Calculated properties

Formula	Space group	System	Method	Remark	Result
InAl2N3	P-3m1	-	SCAN	doubtful	hole eff. mass (directional harmonic avg.) 0.679 mₑ
KAsS2	R-3m	-	r²SCAN+rVV10	-	hole eff. mass (directional harmonic avg.) 1.142 mₑ
B3P2N	Imm2	-	GFN1-xTB (tight binding)	-	hole eff. mass (directional harmonic avg.) 0.318 mₑ; G_H 169.3 GPa; modulus of elasticity (Hill average) 399.4 GPa; highest phonon frequency at q = 0 for the cell used in the calculation 914.0 cm^-1; energy of mixing ΔE_mix (reference states: BP and BN, both in space group F-43m) 272.1 meV per atom; Hill-averaged Poisson ratio 0.180
GeSiC2	R3m	(0001) biaxial strain, ε = +2.4%	GFN1-xTB (tight binding)	-	hole eff. mass (directional harmonic avg.) 0.439 mₑ; energy relative to the unstrained structure 16.97 meV per atom; mean in-plane stress σ_∥ (positive = tensile) 8.898 GPa
AlIn2N3	P-3m1	-	PBEsol	doubtful	hole eff. mass (directional harmonic avg.) 0.688 mₑ
rutile MgF2	P42/mnm	-2% uniaxial strain along [001]	LAK	-	hole eff. mass (directional harmonic avg.) 2.855 mₑ; energy relative to the unstrained structure 2.755 meV per atom; uniaxial stress (+ tensile, − compressive) -3.784 GPa
Mg4TeSe3	Cm	-	GLLB-SC	doubtful	hole eff. mass (directional harmonic avg.) 0.684 mₑ
GeC	R-3m	under uniaxial strain of +3% in the [1-100] direction, other dimensions fixed	PBEsol	-	hole eff. mass (directional harmonic avg.) 0.287 mₑ; energy relative to the unstrained structure 11.79 meV per atom; uniaxial stress (+ tensile, − compressive) 10.66 GPa